formula  space group  method  result
triclinic CeHf3O8(001) slab  P1, #1  r2SCAN  surface energy γ 1.36 J m⁻²
tetragonal Hf2NbIn  P4/mmm, #123  r2SCAN+rVV10  shear modulus G 51 GPa; tensile modulus 133 GPa